Computed values

## B2GaP2Sb (space group No. 156), As incorporated on the P sublattice (As_P) (next to 3 B and 1 Ga), 1 out of 8
GAM results
substitution energy: -0.03 eV

## HfMnSi2V (space group No. 12)
r2SCAN results
formation energy: -0.45 eV/atom

## Al2Ni3Zn (space group No. 123), (110)-oriented surface, slab thickness = 8.1 Å
LDA results
remark: doubtful: it includes the strain energy of another functional's geometry
surface energy: 1.97 J/m2

## Nb4W3C3N4 (space group P3m1), As substituting for N (site 4 of 4), 25% As
r2SCAN results
lattice constant a: 2.979 Å
lattice constant c: 20.98 Å
mean distance from the doped site to its 6 nearest neighbours: 2.578 Å
change in volume per atom: 7.459 %

## ordered Ga0.25Al0.75As (space group No. 156), neutral Al-on-As antisite (Al_As) (site 4 of 4), pure-element reservoirs, 32-atom supercell
HSE06 results
remark: doubtful: it includes the strain energy of another functional's geometry
formation energy: 4.03 eV

## Al2AuGaLa (space group No. 44), (100)-oriented surface, slab thickness = 6.5 Å
r2SCAN+SOC results
surface energy: 1.24 J/m2

## Al4As7Ga4P (space group No. 146), Ge incorporated on the Al sublattice (Ge_Al) (site 2 of 2), 1 out of 8
r2SCAN results
substitution energy: 1.48 eV

## In8La2Rh (space group No. 123), Ag incorporated on the In sublattice (Ag_In) (site 2 of 3), doped with 6.25% silver
r2SCAN results
remark: doubtful: the average over energy may be far from the value at the Fermi level itself, and can even change the other way
density of states within about 0.4 eV of the Fermi level: 0.409 states/eV per atom

## Ba2HgS3 (space group No. 62), neutral missing S atom (v_S) (site 2 of 3), pure-element reservoirs, 48-atom supercell
vdW-DF-C09 results
remark: doubtful: it includes the strain energy of another functional's geometry
formation energy: 2.80 eV

## anatase HfO2, (110)-oriented surface, slab thickness = 5.6 Å
PET-MAD-S 1.6 (machine-learned potential) results
surface energy: 1.74 J/m2

## Mo3Nb2Ti (space group No. 123), (110)-oriented surface, slab thickness = 6.7 Å
BEEF-vdW results
remark: doubtful: it includes the strain energy of another functional's geometry
surface energy: 2.54 J/m2

## ZrSeTe (space group P21/m), sheet, 1 layer
r2SCAN+D3(BJ) results
formation energy: -1.22 eV/atom

## 4H-AgI, nanosheet, 1L
HISS results
mean electron effective mass: 0.37 m_e

## InPdTi (space group No. 194), (10-10)-oriented surface, slab thickness = 8.0 Å
r2SCAN results
surface energy: 1.72 J/m2

## ordered Sn0.4Ge0.6 (space group No. 5)
r2SCAN results
density of states within about 0.4 eV of the Fermi level: 0.033 states/eV per atom

## AlMo3V3 (space group No. 2)
PBEsol results
calculated band gap: 0.00 eV

## AlB2-type B2V (space group No. 191), (10-11)-oriented surface, slab thickness = 11.7 Å
LDA results
density of states within about 0.2 eV of the Fermi level: 0.375 states/eV per atom

## As5Ga6P (space group No. 157), neutral missing As atom (v_As) (site 1 of 2), cell size N_atoms = 36
r2SCAN+D3(BJ) results
remark: doubtful
net spin moment of the cell: 0.250 μB
largest spin moment on one atom: 0.033 μB

## V2RhC (space group P63/mmc)
HSE06 results
density of states within about 0.2 eV of the Fermi level: 0.537 states/eV per atom

## cubic NiO, Au incorporated on the Ni sublattice (Au_Ni), doped with 3.7% gold
HSE06 results
remark: not the ground state; doubtful
calculated widest gap near the Fermi level: 1.781 eV
measured: undoped NiO (rock salt, Fm-3m): band gap = 3.7 eV

## Cd2Zn2SSe3 (space group P3m1)
r2SCAN results
lattice constant a: 4.111 Å
lattice constant c: 13.59 Å

## I4K2Te (space group No. 139), neutral missing I atom (v_I), pure-element reservoirs, 28-atom supercell
LDA results
remark: doubtful: it includes the strain energy of another functional's geometry
formation energy: 2.17 eV

## Y10Ga3Bi3 (space group P-62m), neutral Y vacancy (next to 2 Bi, 3 Ga and 10 Y), 32-atom cell, from the pure elements
r2SCAN results
formation energy: 3.31 eV

## B20 CoSi (space group No. 198), Nb incorporated on the Co sublattice (Nb_Co), 1 out of 16
r2SCAN results
calculated gap between filled and empty levels: 0.000 eV

## GeNiSr2 (space group No. 160), (11-20)-oriented surface, slab thickness = 6.3 Å
r2SCAN results
work function: 2.79 eV

## Cd3Sc6SiZn2 (space group No. 38)
PBEsol results
density of states within about 0.4 eV of the Fermi level: 0.786 states/eV per atom
energy of mixing from Sc6Zn5Si and Sc6Cd5Si in the Cmmm structure: 18.70 meV/atom

## Ba2Ni3PdP8 (space group P-4m2)
PET-OMat-S (machine-learned potential) results
highest zone-centre vibration of the computed cell: 447.1 cm⁻¹

## orthorhombic Cu2GeSe3, Mo incorporated on the Cu sublattice (Mo_Cu), doped with 25% molybdenum
OFR2 results
density of states within about 0.4 eV of the Fermi level: 0.334 states/eV per atom

## GaLaNi2 (space group No. 194), (10-10)-oriented surface, slab thickness = 3.6 Å
PBEsol results
density of states within about 0.2 eV of the Fermi level: 0.830 states/eV per atom

## Mg5Rh6Sn (space group Cmmm)
PBEsol results
calculated band gap: 0.00 eV

## In2O6SiSn (space group No. 157)
PBEsol results
volume: 15.4 Å³/atom

## Bi2IrZr6 (space group No. 189)
r2SCAN results
density: 9.429 g/cm³
mean distance to the nearest neighbour: 2.897 Å
lattice constant a: 7.981 Å
lattice constant c: 3.695 Å
mean distance from Bi to its 9 nearest neighbours: 3.066 Å